Crystal  Symmetry  Functional  Mean atomic spin moment of manganese including its induced spin density [μ_B]
C16H20MnN2O18  P-1, No. 2  r2SCAN+U+rVV10  5